| Compound | Symmetry | observed | Functional | Result |
|---|---|---|---|---|
| SrRh4As12 | Im-3, no. 204 | - | r2SCAN meta-GGA | EPC constant λ 0.69; percentage of the electron-phonon coupling constant λ from the three lowest branches 9 %; critical temperature for superconductivity 4.9 K; anisotropic Tc 5.4 K; critical temperature Tc estimated with McMillan's equation 5.3 K; Tc (Allen-Dynes) 5.5 K |
| In2BiTe | R-3m, no. 166 | - | PBEsol+SOC | EPC constant λ 0.81; percentage of the electron-phonon coupling constant λ from the three lowest branches 45 %; critical temperature for superconductivity 2.7 K; anisotropic Tc 2.7 K; critical temperature Tc estimated with McMillan's equation 2.9 K; Tc (Allen-Dynes) 3.1 K |
| Y5Ru2 | C2/c, no. 15 | - | r2SCAN meta-GGA | EPC constant λ 0.50; percentage of the electron-phonon coupling constant λ from the three lowest branches 16 %; critical temperature for superconductivity 0.79 K; anisotropic Tc 0.83 K; critical temperature Tc estimated with McMillan's equation 0.90 K; Tc (Allen-Dynes) 0.92 K |
| Ta3Ga2 | P4/mbm, no. 127 | - | r2SCAN meta-GGA | EPC constant λ 0.22; percentage of the electron-phonon coupling constant λ from the three lowest branches 20 %; critical temperature for superconductivity 0.00 K; anisotropic Tc 0.00 K; phonon-enhanced Sommerfeld coefficient 4.2 mJ/(K² mol of formula units); N_↑(EF) + N_↓(EF) 0.29 per eV per atom |
| SrMgIr2Si | P4/nmm, no. 129 | - | r2SCAN meta-GGA | EPC constant λ 0.14; percentage of the electron-phonon coupling constant λ from the three lowest branches 22 %; critical temperature for superconductivity 0.00 K; anisotropic Tc 0.00 K; phonon-enhanced Sommerfeld coefficient 2.9 mJ/(K² mol of formula units); N_↑(EF) + N_↓(EF) 0.22 per eV per atom |
| Er6Cu16Al7 | Fm-3m | - | r2SCAN meta-GGA | EPC constant λ 0.29; percentage of the electron-phonon coupling constant λ from the three lowest branches 9 %; SC transition temperature with 4f magnetism ignored 0.00 K; superconducting transition temperature from an anisotropic calculation without 4f moments 0.00 K; phonon-enhanced Sommerfeld coefficient 35 mJ/(K² mol of formula units); N_↑(EF) + N_↓(EF) 0.39 per eV per atom |
| D03 PrMg3 | - | - | r2SCAN meta-GGA | EPC constant λ 0.31; percentage of the electron-phonon coupling constant λ from the three lowest branches 60 %; SC transition temperature with 4f magnetism ignored 0.00 K; superconducting transition temperature from an anisotropic calculation without 4f moments 0.00 K; phonon-enhanced Sommerfeld coefficient 5.6 mJ/(K² mol of formula units); N_↑(EF) + N_↓(EF) 0.45 per eV per atom |
| Sr2Rh5B4 | Fmmm, no. 69 | - | r2SCAN meta-GGA | EPC constant λ 0.65; percentage of the electron-phonon coupling constant λ from the three lowest branches 10 %; critical temperature for superconductivity 6.1 K; anisotropic Tc 9.1 K; critical temperature Tc estimated with McMillan's equation 7.1 K; Tc (Allen-Dynes) 7.3 K |
| 1T-Nb2CS2 | - | Nb2CS2 (MXene): superconducting temperature = 6.4 K (S-terminated MXene) | r2SCAN meta-GGA | EPC constant λ 0.88; percentage of the electron-phonon coupling constant λ from the three lowest branches 69 %; critical temperature for superconductivity 8.6 K; anisotropic Tc 8.6 K; critical temperature Tc estimated with McMillan's equation 9.4 K; Tc (Allen-Dynes) 10 K |
| CaGaSn | P63/mmc, no. 194 | - | r2SCAN meta-GGA | EPC constant λ 0.10; percentage of the electron-phonon coupling constant λ from the three lowest branches 30 %; critical temperature for superconductivity 0.00 K; anisotropic Tc 0.00 K; phonon-enhanced Sommerfeld coefficient 0.70 mJ/(K² mol of formula units); N_↑(EF) + N_↓(EF) 0.09 per eV per atom |
| RhPtSb2 | P-3m1, no. 164 | - | PBEsol+SOC | EPC constant λ 0.66; percentage of the electron-phonon coupling constant λ from the three lowest branches 58 %; critical temperature for superconductivity 2.2 K; anisotropic Tc 2.4 K; critical temperature Tc estimated with McMillan's equation 2.4 K; Tc (Allen-Dynes) 2.5 K |
| Ba2IrO3 | Immm, no. 71 | - | PBEsol+SOC | EPC constant λ 0.10; percentage of the electron-phonon coupling constant λ from the three lowest branches 12 %; critical temperature for superconductivity 0.00 K; anisotropic Tc 0.00 K; phonon-enhanced Sommerfeld coefficient 4.8 mJ/(K² mol of formula units); N_↑(EF) + N_↓(EF) 0.31 per eV per atom |